Calculated properties

Compound; Symmetry; Case; Method; Calculated band gap E_g [eV]
In3GaPAs3; Cm; +1% biaxial strain in the (001) plane; BEEF-vdW; 0.00
monoclinic LaScH2I4; C2/m; -; r2SCAN+D3(BJ); 2.61
hexagonal NbMnIn; P63/mmc; -; HSE06; 0.00
trigonal LaYSiN2O2; P3m1; keeping the LaYCN2O2 lattice; HSE06; 1.87
orthorhombic MgCo2AsP; Fmm2; Fmm2 ordering; PBEsol; 0.00
orthorhombic Ca4AgAuO6; Cmcm; pressurized to 20 GPa; M08-SO; 5.41
monoclinic Ag3Cd2AsO6; C2/m; -; HSE06; 1.37
tetragonal Ti3MnFe2; P4/mmm; -; optB88-vdW; 0.00
rhombohedral Sn2SSe; R3m; keeping the Ge2SSe lattice; optPBE-vdW; 0.00
tetragonal CBrN; P4/nmm; pressurized to 1.5 GPa; DD-PBE0; 8.07
cubic Lu2Zr2S7; Fd-3m; keeping the La2Zr2S7 lattice; HSE06; 1.52
rock-salt TaC; Fm-3m; -3.6% biaxial strain in the (111) plane, other dimensions held; HSE06; 0.00